Simulation summary

Formula, Symmetry, Case, Method, Remark, Result
uncoated RuAl(110) substrate, -, "ordered monolayer of the carboxylic acid C13H26O2 (R-COOH → RCOO* + ½ H2, R = dodecyl), surface density 3.99 molecules per nm², 1 in each cell", BEEF-vdW on rev-vdW-DF2 geometries, this kind of calculation missed its lab check; r2SCAN+rVV10's magnetism here may be an artefact; such changes were mostly too negative, change in work function on coating -0.95 eV
cristobalite-like GeSe₂, I4̄2d, Bi(Se), HSE, a charge may not be stable; not checked against measurements, highest stable charge 3 e
Hf₂Si₂O₅N₂ with an amorphous structure, -, "reaction Si-N + HCl → Si-Cl + H-N of one molecule with one Si-N bond, one representative 1.72 Å bond, attacked Si coordinated by 2 O and 2 N, leaving N by 3 Si at 109° and 128° to that bond", PBE0-D3(BJ) on r2SCAN+rVV10 geometries, a learned potential made the glass, "calculated gap of the cell at Γ (before the molecule comes) 4.96 eV; calculated gap of the cell at Γ (with the molecule beside it, before it reacts) 5.08 eV"
"aminated monoclinic HfO2(001), with 3.8 bridging NH2 and 3.8 bridging OH per nm²", -, "intact adsorbed O3, coverage 0.95 per nm²", r2SCAN on r2SCAN+rVV10 geometries, "the surface is metastable, as it has a lower form; at best metastable, as a reacted form is lower; a bond of the surface opens", shift of the vacuum level by the adsorbate (relative to the adsorbate-free surface) 0.56 eV
wurtzite AlN, -, "Hg(Al), charge +1, spin 1, about Cs symmetry, nucleus: Al with 4 N at 1.87 to 1.89 Å, 1.89 Å from the atom with the most spin, mean of 2 alike", DD-PBE0 on HSE06 geometries, "the sign means little, as η is near 1", quadrupole coupling eQVzz/h of ²⁷Al 3.70 MHz
MoP (101̄0), P6̄m2, "WC-type structure, 16.8 Å slab, cut between atomic planes 1.87 Å apart, with P outermost on one side and Mo on the other, reconstructed in a cell of 6.36 × 6.47 Å, on the side cut with Mo outermost, for the Mo atom 1.43 Å below the outermost atom", r²SCAN, r2SCAN probably overstates the clean faces' magnetism, Bader charge 0.76 e; shortest Mo-P distance 2.385 Å
clean Al(111), -, "F atom (in F5W; bonded to W, and to Al of the surface; one of 3 alike) of the adsorbed product of the step WF6 → WF5* + F*, adsorption density 0.91 nm⁻²", r2SCAN ΔSCF on r2SCAN+rVV10 geometries, "its lab check passed, but had no case like this; the product may have lower forms", "core-level F 1s binding energy (from the Fermi level, calibrated to one measured line) 685.43 eV"
amorphous oxide of In and Ga in the atomic ratio 3:1, -, "In atom (bonded to 5 O; 2.79 Å from the defect) at an O vacancy (charge 0; the missing O was bonded to 3 In; nearest metals In at 1.6 Å, In at 2.2 Å, In at 2.6 Å, In at 2.8 Å and Ga at 3.0 Å)", r²SCAN, not checked against measurements; a learned potential made the glass; with the core hole its sign may differ, initial-state In 1s binding-energy shift (relative to its element's mean in the defect-free film) 0.10 eV; initial-state In 1s binding-energy shift (relative to the same atom without the defect) 0.17 eV